Simulation summary

compound	system	theory	remark	shortest O–Ga bond [Å]	largest bond length d(O–Ga) [Å]	H···A distance as acceptor A in N–H···A [Å]
hydroxylated (010) surface of β-Ga2O3 with OH densities of 5.8 nm⁻² (terminal) and 5.8 nm⁻² (bridging)	surface O atom (bonded to 2 Ga; accepting an H bond from N; 1.8 Å below the adsorbate-free surface's top heavy atom; one of 2 alike) beside reacted Hf(NMe2)4 (turned into C8H26HfN4 (with H2 from the slab, on O)), coverage 0.73 per nm²	r2SCAN+rVV10	other products may be lower	1.79	1.84	1.73